First-principles data

hexagonal GaN, $\mathrm{Al_{Ga}}$-$\mathrm{Ca_{Ga}}$ associate, charge 0, spin 1/2, about C1 symmetry, nucleus: N with 4 Ga at 1.92 to 1.96 Å, 2.89 Å from the atom with the most spin; DFT-HSE06; ¹⁴N principal hyperfine coupling constant (smallest in magnitude) 0.54 MHz; ¹⁴N principal hyperfine coupling constant (middle by magnitude) 0.55 MHz; ¹⁴N HFC tensor principal value of greatest magnitude 10.8 MHz; part of the ¹⁴N hyperfine constant a$_{iso}$ due to core-electron spin polarization -3.38 MHz
wurtzite AlN, $\mathrm{Cd_{Al}}$, charge +1, spin 1, about C1 symmetry, nucleus: N with 3 Al at 1.89 to 1.92 Å and 1 Cd at 2.20 Å, with the most spin, mean of 2 alike; DFT-HSE06; ¹⁴N principal hyperfine coupling constant (smallest in magnitude) -5.70 MHz; ¹⁴N principal hyperfine coupling constant (middle by magnitude) -6.64 MHz; ¹⁴N HFC tensor principal value of greatest magnitude 32.8 MHz; part of the ¹⁴N hyperfine constant a$_{iso}$ due to core-electron spin polarization -13.4 MHz